Computed values

Task: estimate the SevenNet-l3i5 (machine-learned potential) result for KIn2Cl3 [Immm, no. 71].
Answer: E_form -1.23 eV/atom

Q: What does PET-OMAD-S+D3(BJ) (machine-learned potential) give for Y2ScAlN4 [P2/m, no. 10]?
A: The E_form is -1.76 eV/atom.

Q: What does rVV10 give for MnBN2 [P-6m2, no. 187]?
A: The E_form is -0.04 eV/atom.

Q: What does PBEsol give for TaVO5 [Pmm2]?
A: The E_form is -2.60 eV/atom.

Q: What does r2SCAN give for ordered Hf0.25Zr0.75Se2 [C2/m, no. 12]?
A: The E_form is -1.49 eV/atom.

Q: What does LDA give for ZrSeTe [P-6m2, no. 187] (remark: doubtful: it includes the strain energy of another functional's geometry)?
A: The E_form is -0.97 eV/atom.

Task: estimate the LAK result for WMoN2 [P-3m1] (remark: doubtful: it includes the strain energy of another functional's geometry).
Answer: E_form -0.25 eV/atom

Q: What does PET-OMat-S (machine-learned potential) give for spinel cadmium thioindate?
A: The E_form is -0.61 eV/atom.

Task: estimate the RPBE result for Hf2Mo5N7 [C2/m, no. 12] (remark: doubtful: it includes the strain energy of another functional's geometry).
Answer: E_form -0.39 eV/atom

Q: What does WC give for CuAl2-type iron distannide (FM) (remark: doubtful: it includes the strain energy of another functional's geometry)?
A: The E_form is -0.06 eV/atom.

Q: What does MACE-MPA-0 (machine-learned potential) give for antifluorite dimagnesium plumbide?
A: The E_form is -0.05 eV/atom.
Experiment gives Mg2Pb (Fm-3m) a formation enthalpy of -12.6 kcal/mol, or -0.182 eV/atom.

Q: What does LAK give for tantalum mononitride [P6_3/mmc, no. 194] (remark: doubtful: it includes the strain energy of another functional's geometry)?
A: The E_form is -0.92 eV/atom.
Measurements on TaN (phase not stated) find a formation enthalpy of -58.2 kcal/mol (298 K).

Task: estimate the PBEsol result for La2CoTiO6 [Fm-3m] (remark: not the ground state; doubtful: it includes the strain energy of another functional's geometry).
Answer: E_form -2.81 eV/atom

Q: What does PBE give for Mg2YPO6 [Cc, no. 9]?
A: The E_form is -2.56 eV/atom.

Q: What does PBE+U give for Ho2FeTcO6 [I4/m, no. 87]?
A: The E_form is -2.70 eV/atom.

Task: estimate the rSCAN result for β-quartz silicon dioxide (remark: doubtful: it includes the strain energy of another functional's geometry).
Answer: E_form -3.06 eV/atom
As measured, SiO2 (alpha quartz, P3121) has a formation enthalpy of -3.1471 eV/atom.

Task: estimate the LDA result for ZrMo3S8 [Pmm2] (remark: doubtful: it includes the strain energy of another functional's geometry).
Answer: E_form -1.11 eV/atom

Task: estimate the MACE-MPA-0 (machine-learned potential) result for MnPC [Pmm2, no. 25].
Answer: E_form 0.33 eV/atom

Q: What does PBE give for PtNiGeSi [Pm, no. 6]?
A: The E_form is -0.45 eV/atom.

Task: estimate the PBE result for Sm10CrZn3 [P6_3/mmc, no. 194].
Answer: E_form -0.03 eV/atom

Task: estimate the RPBE result for NiCu2 [Fm-3m, no. 225].
Answer: E_form 0.53 eV/atom

Q: What does LDA give for Y3GaN4 [P3m1] (remark: doubtful: it includes the strain energy of another functional's geometry)?
A: The E_form is -1.70 eV/atom.

Q: What does AM05 give for cubic molybdenum monocarbide [Fm-3m, no. 225]?
A: The E_form is 0.09 eV/atom.
Experiment gives MoC (phase not stated) a formation enthalpy of -2 kcal/mol (298 K).

Q: What does LDA give for LaScAl2O6 [Imm2]?
A: The E_form is -3.68 eV/atom.

Task: estimate the r2SCAN result for aluminium tantalate [P-4m2, no. 115].
Answer: E_form -3.01 eV/atom

Task: estimate the PBE result for MnFePtNi5 [Immm, no. 71].
Answer: E_form -0.15 eV/atom

Task: estimate the PET-OMat-S (machine-learned potential) result for Mn2Fe2Ni [Fmm2, no. 42].
Answer: E_form 0.04 eV/atom

Task: estimate the PBEsol result for Rb2WI6 [Fm-3m, no. 225].
Answer: E_form -0.90 eV/atom

Task: estimate the SevenNet-l3i5 (machine-learned potential) result for Pb3In2O6 [I4/mmm].
Answer: E_form -1.13 eV/atom

Task: estimate the r2SCAN result for Pd2NBr [P4_2, no. 77] (remark: doubtful: it includes the strain energy of another functional's geometry).
Answer: E_form 0.34 eV/atom

Task: estimate the LDA result for HfFeH2 [Cmmm, no. 65] (remark: doubtful: it includes the strain energy of another functional's geometry).
Answer: E_form -0.42 eV/atom

Q: What does PBE give for BaSnZr2O6 [Pmm2, no. 25]?
A: The E_form is -2.87 eV/atom.